Relaxed structures from a DFT study of Nb on Ir's site at the 1/2⟨110⟩ 60° dislocation in Ir (Fm-3m)

They can include metastable forms and reference structures, such as a clean host or a free molecule. Learned potentials proposed many of the starting structures, and made any amorphous part.

The defect in the dipole's cell (Ir629Nb), relaxed in PBEsol with the first 429 atoms held:
630
Lattice="41.2196 0 -0.6772 1.2199 26.5685 0.7014 0 0 8.1259" pbc="T T T"
Ir 29.19 1.041 -0.292
Ir 24.336 1.26 -0.314
Ir 26.027 3.374 -0.24
Ir 27.737 5.492 -0.171
Ir 22.82 5.698 -0.175
Ir 24.94 7.872 -0.109
Ir 20.484 8.04 -0.073
Ir 26.536 10.019 -0.053
Ir 41.806 18.627 -0.056
Ir 16.011 7.983 0.024
Ir 21.998 10.23 -0.01
Ir 28.119 12.183 -0.007
Ir 23.564 12.403 0.025
Ir 29.71 14.351 0.036
Ir 17.475 10.246 0.074
Ir 19.005 12.484 0.07
Ir 25.146 14.57 0.064
Ir 15.953 14.682 0.139
Ir 20.551 14.695 0.09
Ir 31.289 16.51 0.081
Ir 26.728 16.74 0.107
Ir 22.118 16.889 0.12
Ir 37.31 18.581 0.092
Ir 32.864 18.65 0.14
Ir 12.946 10.178 0.213
Ir 14.444 12.432 0.158
Ir 11.351 14.57 0.23
Ir 28.342 18.902 0.157
Ir 23.715 19.074 0.159
Ir 35.217 20.875 0.216
Ir 30.177 21.048 0.21
Ir 25.382 21.24 0.206
Ir 11.497 7.925 0.259
Ir 9.859 12.287 0.304
Ir 40.238 20.882 0.269
Ir 36.831 23.016 0.337
Ir 31.897 23.159 0.285
Ir 27.056 23.379 0.269
Ir 28.732 25.497 0.338
Ir 23.893 25.694 0.313
Ir 8.376 9.992 0.387
Ir 6.76 14.384 0.36
Ir 3.665 16.476 0.445
Ir 33.594 25.281 0.363
Ir 41.779 23.073 0.463
Ir 7.292 1.122 0.678
Ir 8.803 3.365 0.669
Ir 10.305 5.602 0.677
Ir 12.145 1.304 0.775
Ir 17.028 1.386 0.948
Ir 13.699 3.519 0.879
Ir 21.9 1.357 1.022
Ir 18.641 3.585 1.041
Ir 26.766 1.15 1.052
Ir 28.447 3.265 1.122
Ir 23.597 3.489 1.104
Ir 15.245 5.711 1.092
Ir 25.317 5.599 1.183
Ir 20.22 5.746 1.175
Ir 27.206 7.746 1.238
Ir 18.258 8.008 1.315
Ir 22.705 7.995 1.259
Ir 24.265 10.141 1.319
Ir 3.972 20.985 1.343
Ir 19.733 10.259 1.379
Ir 25.842 12.299 1.363
Ir 21.284 12.469 1.398
Ir 27.432 14.466 1.405
Ir 22.851 14.649 1.43
Ir 39.549 18.618 1.397
Ir 5.482 23.209 1.39
Ir 6.988 25.452 1.382
Ir 13.752 7.978 1.495
Ir 15.216 10.219 1.49
Ir 16.726 12.467 1.462
Ir 13.652 14.636 1.533
Ir 18.251 14.704 1.465
Ir 29.015 16.632 1.451
Ir 24.428 16.827 1.468
Ir 15.171 16.891 1.512
Ir 19.802 16.921 1.481
Ir 35.088 18.574 1.476
Ir 30.62 18.785 1.506
Ir 12.038 19.034 1.535
Ir 26.037 19 1.513
Ir 16.707 19.131 1.51
Ir 21.382 19.122 1.511
Ir 8.789 21.141 1.481
Ir 13.537 21.285 1.504
Ir 18.272 21.353 1.531
Ir 10.291 23.387 1.456
Ir 15.081 23.522 1.514
Ir 11.82 25.629 1.454
Ir 12.154 12.372 1.579
Ir 9.054 14.484 1.645
Ir 10.546 16.768 1.584
Ir 7.398 18.868 1.626
Ir 32.638 20.94 1.566
Ir 37.769 20.859 1.583
Ir 27.77 21.151 1.564
Ir 23.007 21.306 1.554
Ir 29.471 23.274 1.63
Ir 24.653 23.467 1.613
Ir 19.867 23.557 1.579
Ir 16.652 25.742 1.564
Ir 21.483 25.749 1.647
Ir 9.222 7.81 1.74
Ir 10.664 10.097 1.656
Ir 7.565 12.187 1.735
Ir 5.95 16.577 1.71
Ir 39.316 23.04 1.737
Ir 34.341 23.053 1.656
Ir 31.159 25.386 1.703
Ir 26.309 25.604 1.682
Ir 2.84 18.652 1.851
Ir 9.719 1.218 2.072
Ir 11.224 3.461 2.081
Ir 14.583 1.353 2.225
Ir 19.468 1.397 2.347
Ir 16.165 3.555 2.34
Ir 12.782 5.647 2.277
Ir 29.19 1.041 2.416
Ir 24.336 1.26 2.395
Ir 21.138 3.581 2.435
Ir 1.477 20.935 2.418
Ir 26.027 3.374 2.469
Ir 27.737 5.492 2.538
Ir 17.706 5.741 2.507
Ir 22.82 5.698 2.534
Ir 24.94 7.872 2.6
Ir 20.484 8.04 2.636
Ir 16.011 7.983 2.732
Ir 26.536 10.019 2.656
Ir 21.998 10.23 2.698
Ir 28.119 12.183 2.702
Ir 23.564 12.403 2.733
Ir 29.71 14.351 2.745
Ir 41.806 18.627 2.653
Ir 3.046 23.114 2.665
Ir 17.475 10.246 2.783
Ir 19.005 12.484 2.778
Ir 25.146 14.57 2.772
Ir 15.953 14.682 2.848
Ir 20.551 14.695 2.799
Ir 31.289 16.51 2.79
Ir 26.728 16.74 2.816
Ir 17.486 16.921 2.847
Ir 22.118 16.889 2.828
Ir 37.31 18.581 2.8
Ir 32.864 18.65 2.849
Ir 6.395 21.055 2.807
Ir 11.166 21.22 2.848
Ir 7.888 23.301 2.78
Ir 12.688 23.464 2.837
Ir 9.407 25.544 2.772
Ir 12.946 10.178 2.922
Ir 14.444 12.432 2.867
Ir 11.351 14.57 2.938
Ir 12.857 16.839 2.896
Ir 28.342 18.902 2.866
Ir 9.711 18.96 2.923
Ir 14.371 19.093 2.871
Ir 19.045 19.142 2.863
Ir 23.715 19.074 2.867
Ir 35.217 20.875 2.925
Ir 30.177 21.048 2.919
Ir 25.382 21.24 2.915
Ir 15.905 21.333 2.87
Ir 20.639 21.343 2.898
Ir 17.475 23.554 2.904
Ir 14.233 25.7 2.857
Ir 11.497 7.925 2.968
Ir 9.859 12.287 3.013
Ir 8.244 16.68 2.993
Ir 40.238 20.882 2.977
Ir 36.831 23.016 3.045
Ir 31.897 23.159 2.993
Ir 27.056 23.379 2.977
Ir 22.258 23.529 2.953
Ir 28.732 25.497 3.046
Ir 23.893 25.694 3.022
Ir 19.07 25.762 2.969
Ir 8.376 9.992 3.096
Ir 6.76 14.384 3.069
Ir 5.106 18.754 3.079
Ir 33.594 25.281 3.072
Ir 3.665 16.476 3.154
Ir 41.779 23.073 3.171
Ir 7.292 1.122 3.386
Ir 8.803 3.365 3.377
Ir 10.305 5.602 3.386
Ir 12.145 1.304 3.484
Ir 13.699 3.519 3.587
Ir 17.028 1.386 3.657
Ir 21.9 1.357 3.731
Ir 18.641 3.585 3.749
Ir 26.766 1.15 3.761
Ir 28.447 3.265 3.831
Ir 23.597 3.489 3.813
Ir 15.245 5.711 3.801
Ir 25.317 5.599 3.892
Ir 20.22 5.746 3.883
Ir 27.206 7.746 3.947
Ir 18.258 8.008 4.023
Ir 22.705 7.995 3.968
Ir 24.265 10.141 4.028
Ir 19.733 10.259 4.088
Ir 25.842 12.299 4.071
Ir 21.284 12.469 4.106
Ir 27.432 14.466 4.114
Ir 22.851 14.649 4.139
Ir 39.549 18.618 4.106
Ir 3.972 20.985 4.051
Ir 5.482 23.209 4.098
Ir 6.988 25.452 4.091
Ir 13.752 7.978 4.203
Ir 15.216 10.219 4.199
Ir 16.726 12.467 4.17
Ir 13.652 14.636 4.241
Ir 18.251 14.704 4.174
Ir 29.015 16.632 4.16
Ir 24.428 16.827 4.177
Ir 15.171 16.891 4.221
Ir 19.802 16.921 4.19
Ir 35.088 18.574 4.184
Ir 30.62 18.785 4.215
Ir 12.038 19.034 4.244
Ir 26.037 19 4.222
Ir 16.707 19.132 4.218
Ir 21.382 19.122 4.219
Ir 8.789 21.141 4.19
Ir 13.537 21.285 4.213
Ir 18.272 21.353 4.239
Ir 10.291 23.387 4.164
Ir 15.081 23.522 4.222
Ir 11.82 25.629 4.163
Ir 12.154 12.372 4.288
Ir 10.546 16.768 4.292
Ir 7.398 18.868 4.335
Ir 32.638 20.94 4.275
Ir 37.769 20.859 4.292
Ir 27.77 21.151 4.273
Ir 23.007 21.306 4.263
Ir 29.471 23.274 4.339
Ir 24.653 23.467 4.322
Ir 19.867 23.557 4.287
Ir 16.652 25.742 4.273
Ir 9.222 7.81 4.449
Ir 10.664 10.097 4.365
Ir 7.565 12.187 4.444
Ir 9.054 14.484 4.353
Ir 5.95 16.577 4.419
Ir 39.316 23.04 4.446
Ir 34.341 23.053 4.365
Ir 31.159 25.386 4.411
Ir 26.309 25.604 4.39
Ir 21.483 25.749 4.355
Ir 2.84 18.652 4.56
Ir 9.719 1.218 4.78
Ir 11.224 3.461 4.79
Ir 14.583 1.353 4.933
Ir 16.165 3.555 5.048
Ir 12.782 5.647 4.985
Ir 29.19 1.041 5.125
Ir 24.336 1.26 5.103
Ir 19.468 1.397 5.056
Ir 21.138 3.581 5.144
Ir 1.477 20.935 5.127
Ir 26.027 3.374 5.178
Ir 27.737 5.492 5.246
Ir 17.706 5.741 5.216
Ir 22.82 5.698 5.243
Ir 24.94 7.872 5.308
Ir 20.484 8.04 5.344
Ir 16.011 7.983 5.441
Ir 26.536 10.019 5.365
Ir 21.998 10.23 5.407
Ir 28.119 12.183 5.411
Ir 23.564 12.403 5.442
Ir 41.806 18.627 5.361
Ir 3.046 23.114 5.374
Ir 17.475 10.246 5.492
Ir 19.005 12.484 5.487
Ir 29.71 14.351 5.454
Ir 25.146 14.57 5.481
Ir 20.551 14.695 5.508
Ir 31.289 16.51 5.499
Ir 26.728 16.74 5.525
Ir 22.118 16.889 5.537
Ir 37.31 18.581 5.509
Ir 6.395 21.055 5.516
Ir 7.888 23.301 5.489
Ir 12.688 23.464 5.546
Ir 9.407 25.544 5.481
Ir 12.946 10.178 5.63
Ir 14.444 12.432 5.576
Ir 11.351 14.57 5.647
Ir 15.953 14.682 5.556
Ir 12.857 16.839 5.605
Ir 17.486 16.921 5.556
Ir 32.864 18.65 5.557
Ir 28.342 18.902 5.574
Ir 9.711 18.96 5.631
Ir 14.371 19.093 5.58
Ir 19.045 19.142 5.572
Ir 23.715 19.074 5.576
Ir 35.217 20.875 5.634
Ir 30.177 21.048 5.628
Ir 11.166 21.22 5.557
Ir 25.382 21.24 5.623
Ir 15.905 21.333 5.579
Ir 20.639 21.343 5.607
Ir 17.475 23.554 5.613
Ir 14.233 25.7 5.565
Ir 11.497 7.925 5.676
Ir 9.859 12.287 5.722
Ir 8.244 16.68 5.702
Ir 40.238 20.882 5.686
Ir 31.897 23.159 5.702
Ir 27.056 23.379 5.686
Ir 22.258 23.529 5.662
Ir 23.893 25.694 5.73
Ir 19.07 25.762 5.678
Ir 8.376 9.992 5.804
Ir 6.76 14.384 5.778
Ir 5.106 18.754 5.788
Ir 36.831 23.016 5.754
Ir 33.594 25.281 5.78
Ir 28.732 25.497 5.755
Ir 3.665 16.476 5.862
Ir 41.779 23.073 5.88
Ir 7.292 1.122 6.095
Ir 8.803 3.365 6.086
Ir 10.305 5.602 6.094
Ir 12.145 1.304 6.192
Ir 13.699 3.519 6.296
Ir 17.028 1.386 6.366
Ir 21.9 1.357 6.439
Ir 26.766 1.15 6.47
Ir 28.447 3.265 6.539
Ir 23.597 3.489 6.521
Ir 18.641 3.585 6.458
Ir 15.245 5.711 6.509
Ir 25.317 5.599 6.6
Ir 20.22 5.746 6.592
Ir 27.206 7.746 6.655
Ir 18.258 8.008 6.732
Ir 22.705 7.995 6.677
Ir 24.265 10.141 6.737
Ir 19.733 10.259 6.796
Ir 25.842 12.299 6.78
Ir 21.284 12.469 6.815
Ir 27.432 14.466 6.823
Ir 22.851 14.649 6.848
Ir 39.549 18.618 6.814
Ir 3.972 20.985 6.76
Ir 5.482 23.209 6.807
Ir 6.988 25.452 6.799
Ir 13.752 7.978 6.912
Ir 15.216 10.219 6.908
Ir 16.726 12.467 6.879
Ir 18.251 14.704 6.882
Ir 29.015 16.632 6.869
Ir 24.428 16.827 6.886
Ir 15.171 16.891 6.929
Ir 19.802 16.921 6.899
Ir 35.088 18.574 6.893
Ir 30.62 18.785 6.923
Ir 26.037 19 6.931
Ir 16.707 19.132 6.927
Ir 21.382 19.122 6.928
Ir 8.789 21.141 6.899
Ir 13.537 21.285 6.922
Ir 18.272 21.353 6.948
Ir 10.291 23.387 6.873
Ir 15.081 23.522 6.931
Ir 11.82 25.629 6.871
Ir 12.154 12.372 6.997
Ir 13.652 14.636 6.95
Ir 10.546 16.768 7.001
Ir 7.398 18.868 7.043
Ir 12.038 19.034 6.952
Ir 32.638 20.94 6.983
Ir 37.769 20.859 7.001
Ir 27.77 21.151 6.981
Ir 23.007 21.306 6.971
Ir 29.471 23.274 7.048
Ir 24.653 23.467 7.03
Ir 19.867 23.557 6.996
Ir 16.652 25.742 6.982
Ir 10.664 10.097 7.074
Ir 9.054 14.484 7.062
Ir 5.95 16.577 7.128
Ir 34.341 23.053 7.074
Ir 31.159 25.386 7.12
Ir 26.309 25.604 7.099
Ir 21.483 25.749 7.064
Ir 9.222 7.81 7.158
Ir 7.565 12.187 7.153
Ir 39.316 23.04 7.155
Ir 2.84 18.652 7.269
Ir 9.719 1.218 7.489
Ir 11.224 3.461 7.498
Ir 14.583 1.353 7.642
Ir 12.782 5.647 7.694
Ir 19.468 1.397 7.765
Ir 16.165 3.555 7.757
Ir 1.477 20.935 7.836
Ir 21.138 3.581 7.852
Ir 17.706 5.741 7.925
Ir 3.046 23.114 8.083
Ir 6.395 21.055 8.225
Ir 7.888 23.301 8.198
Ir 9.407 25.544 8.19
Ir 12.857 16.839 8.313
Ir 17.486 16.921 8.265
Ir 9.711 18.96 8.34
Ir 14.371 19.093 8.289
Ir 19.045 19.142 8.28
Ir 11.166 21.22 8.266
Ir 15.905 21.333 8.287
Ir 20.639 21.343 8.316
Ir 12.688 23.464 8.254
Ir 17.475 23.554 8.321
Ir 14.233 25.7 8.274
Ir 8.244 16.68 8.411
Ir 22.258 23.529 8.371
Ir 19.07 25.762 8.387
Ir 5.106 18.754 8.497
Ir 34.018 0.872 -0.262
Ir 38.848 0.855 -0.192
Ir 35.622 3.035 -0.196
Ir 30.853 3.169 -0.223
Ir 32.512 5.323 -0.163
Ir 40.429 3.065 -0.131
Ir 37.245 5.251 -0.142
Ir 34.145 7.499 -0.118
Nb 38.82 7.465 -0.114
Ir 29.499 7.64 -0.119
Ir 35.735 9.693 -0.085
Ir 40.368 9.703 -0.111
Ir 31.113 9.81 -0.072
Ir 37.291 11.904 -0.062
Ir 38.825 14.129 -0.053
Ir 40.341 16.378 -0.073
Ir 32.692 11.984 -0.032
Ir 34.265 14.158 0.004
Ir 35.823 16.355 0.029
Ir 5.271 12.091 0.448
Ir 38.461 25.213 0.425
Ir 2.276 7.549 0.544
Ir 6.924 7.705 0.469
Ir 3.773 9.811 0.503
Ir 2.172 14.211 0.517
Ir 2.464 0.948 0.604
Ir 3.997 3.19 0.607
Ir 0.761 5.302 0.564
Ir 5.508 5.436 0.587
Ir 0.683 11.975 0.553
Ir 36.432 0.843 1.12
Ir 31.606 0.941 1.074
Ir 33.248 3.097 1.145
Ir 38.035 3.047 1.187
Ir 34.879 5.275 1.2
Ir 39.616 5.257 1.227
Ir 30.129 5.397 1.186
Ir 36.478 7.469 1.238
Ir 41.165 7.496 1.234
Ir 31.813 7.558 1.233
Ir 33.421 9.736 1.276
Ir 38.049 9.686 1.258
Ir 28.817 9.905 1.29
Ir 34.993 11.924 1.308
Ir 39.59 11.912 1.265
Ir 30.4 12.074 1.334
Ir 36.545 14.128 1.333
Ir 41.103 14.163 1.257
Ir 38.084 16.355 1.338
Ir 2.132 25.275 1.272
Ir 31.986 14.24 1.375
Ir 33.557 16.404 1.414
Ir 36.025 25.217 1.743
Ir 6.08 9.895 1.806
Ir 4.467 14.288 1.794
Ir 40.906 25.239 1.843
Ir 0.051 0.881 1.902
Ir 1.601 3.119 1.933
Ir 3.131 5.363 1.928
Ir 4.608 7.619 1.869
Ir 1.462 9.747 1.894
Ir 2.975 12.011 1.862
Ir 1.386 16.412 1.887
Ir 4.876 1.031 1.996
Ir 6.4 3.274 1.99
Ir 7.893 5.522 1.959
Ir 34.019 0.873 2.447
Ir 38.846 0.851 2.516
Ir 35.644 3.058 2.513
Ir 30.852 3.169 2.486
Ir 32.506 5.321 2.545
Ir 40.441 3.045 2.589
Ir 37.25 5.258 2.567
Ir 34.123 7.501 2.602
Ir 38.823 7.467 2.57
Ir 29.501 7.641 2.591
Ir 35.735 9.694 2.627
Ir 40.364 9.697 2.598
Ir 31.111 9.811 2.635
Ir 40.341 16.379 2.635
Ir 37.284 11.926 2.658
Ir 32.691 11.985 2.675
Ir 38.825 14.135 2.656
Ir 34.264 14.159 2.711
Ir 35.823 16.353 2.739
Ir 4.558 25.355 2.693
Ir 38.461 25.212 3.134
Ir 6.922 7.705 3.179
Ir 3.776 9.813 3.211
Ir 5.272 12.092 3.157
Ir 2.172 14.211 3.225
Ir 2.466 0.947 3.312
Ir 3.999 3.189 3.314
Ir 0.761 5.301 3.276
Ir 5.509 5.435 3.294
Ir 2.298 7.549 3.262
Ir 0.67 11.95 3.26
Ir 36.431 0.846 3.828
Ir 31.608 0.943 3.783
Ir 33.251 3.097 3.852
Ir 38.037 3.051 3.896
Ir 34.882 5.278 3.908
Ir 39.616 5.263 3.938
Ir 30.127 5.396 3.894
Ir 36.484 7.472 3.947
Ir 41.159 7.494 3.945
Ir 31.815 7.558 3.944
Ir 33.417 9.742 3.985
Ir 38.049 9.682 3.967
Ir 28.817 9.906 3.998
Ir 34.986 11.926 4.018
Ir 39.589 11.91 3.974
Ir 30.4 12.074 4.043
Ir 36.544 14.127 4.044
Ir 41.104 14.16 3.964
Ir 38.084 16.358 4.048
Ir 2.131 25.277 3.982
Ir 31.986 14.24 4.084
Ir 33.556 16.405 4.123
Ir 6.082 9.895 4.515
Ir 4.466 14.287 4.503
Ir 36.026 25.218 4.451
Ir 0.051 0.883 4.613
Ir 1.608 3.117 4.643
Ir 3.136 5.358 4.637
Ir 4.606 7.618 4.58
Ir 1.46 9.743 4.604
Ir 2.972 12.011 4.569
Ir 1.386 16.411 4.596
Ir 40.907 25.238 4.552
Ir 4.876 1.031 4.705
Ir 6.4 3.274 4.699
Ir 7.894 5.52 4.668
Ir 34.019 0.873 5.155
Ir 38.846 0.851 5.225
Ir 35.644 3.058 5.225
Ir 30.852 3.169 5.194
Ir 40.44 3.045 5.276
Ir 32.506 5.32 5.254
Ir 37.25 5.258 5.276
Ir 34.124 7.5 5.289
Ir 38.822 7.469 5.327
Ir 29.502 7.64 5.296
Ir 35.735 9.693 5.328
Ir 40.364 9.697 5.307
Ir 31.111 9.811 5.345
Ir 37.286 11.925 5.346
Ir 40.342 16.38 5.343
Ir 32.691 11.984 5.386
Ir 38.825 14.136 5.365
Ir 34.264 14.159 5.422
Ir 35.823 16.353 5.444
Ir 4.561 25.355 5.402
Ir 38.461 25.212 5.842
Ir 2.298 7.55 5.95
Ir 6.922 7.704 5.885
Ir 3.776 9.814 5.92
Ir 5.271 12.092 5.865
Ir 2.172 14.211 5.934
Ir 2.466 0.947 6.021
Ir 3.998 3.189 6.025
Ir 0.761 5.302 5.978
Ir 5.509 5.435 6.005
Ir 0.67 11.95 5.972
Ir 36.431 0.843 6.535
Ir 31.606 0.942 6.491
Ir 38.035 3.048 6.605
Ir 33.248 3.096 6.559
Ir 34.88 5.275 6.618
Ir 39.617 5.255 6.645
Ir 30.129 5.397 6.604
Ir 36.477 7.469 6.657
Ir 41.164 7.495 6.655
Ir 31.813 7.558 6.655
Ir 33.421 9.736 6.693
Ir 38.049 9.687 6.678
Ir 28.818 9.905 6.707
Ir 34.993 11.924 6.726
Ir 39.59 11.912 6.684
Ir 41.104 14.163 6.671
Ir 2.13 25.277 6.687
Ir 30.4 12.073 6.752
Ir 36.544 14.128 6.754
Ir 31.986 14.24 6.793
Ir 33.557 16.404 6.831
Ir 38.083 16.355 6.757
Ir 6.08 9.895 7.224
Ir 4.467 14.288 7.212
Ir 36.025 25.217 7.16
Ir 0.052 0.881 7.324
Ir 3.13 5.363 7.345
Ir 4.609 7.619 7.291
Ir 1.462 9.746 7.313
Ir 2.974 12.012 7.276
Ir 1.386 16.412 7.304
Ir 40.907 25.24 7.261
Ir 4.876 1.031 7.414
Ir 1.601 3.119 7.351
Ir 6.399 3.274 7.407
Ir 7.893 5.521 7.376
Ir 4.559 25.355 8.111
